DFT results

Formula & Symmetry & Theory & Birefringence Δn & Refractive index \\
\hline
LaGaTeO$_6$ & #149 & r²SCAN, of the electrons alone, at long wavelengths & 0.041 & 1.913 \\